Formula	Case	Functional	Remark	Result
hydroxylated (101) face of α-cristobalite SiO₂ with 4.9 OH nm⁻² present as single silanols	band of the bend of CH bonded to two C and Hf (mixed with the C-C stretch of CH bonded to two C and Hf; umbrella of CH3 bonded to N; the highest in wavenumber of 6 such; 3 modes per cell) at the reacting site before the step O-Hf(C5H5)(NMe2)(OH)* + H2O → O-Hf(C5H5)(OH)2* + HNMe2 (earlier: HfCp(NMe2)3 binds at O-H and loses NMe2 as HNMe2, then H2O replaces the grafted group's NMe2 with OH, releasing HNMe2), cell covering 1.6 square nanometres	DFT-PBEsol	not checked against measurements; rough, from few k-points	infrared intensity (per cell, summed over both in-plane directions) 17 km/mol
β-Si₃N₄(0001) covered with NH₂ (6.0 nm⁻²) and NH (6.0 nm⁻²)	band of the scissor of NH2 bonded to Si (3 modes per cell) at the reacting site after the step N-H* + HfBr4 → N-HfBr3* + HBr, cell covering 1.5 square nanometres	DFT-PBEsol	not checked against measurements; the product may have lower forms; rough, from few k-points	infrared intensity (per cell, summed over both in-plane directions) 76 km/mol
H/Si(001)-(2×1) (fully covered apart from the reacting sites)	band of the twist of SiH2 bonded to two Si (one mode per cell) at the reacting site before the step Cl* + H* → HCl(g) (with both atoms from the first of two neighbouring top atoms that aren't dimerised (SiH-Cl and SiH-H); each site atom also has an outer H), cell covering 2.4 square nanometres	r2SCAN+rVV10	not checked against measurements	infrared intensity (per cell, field normal to the surface) 0.0 km/mol
amorphous InGaZnO4 with 6.9 OH per nm²	band of the skeletal bend at Si bonded to four O (mixed with the skeletal bend at O bonded to C and Si; rock of CH3 bonded to C; the higher in wavenumber of 2 such; one mode per cell) at the reacting site after the step O-H* + Si(OEt)4 → O-Si(OEt)3* + EtOH, 1.2 nm² cell	r2SCAN+rVV10	not checked against measurements; one small patch, and a learned potential made the glass; the product may have lower forms	infrared intensity (per cell, field normal to the surface) 0.1 km/mol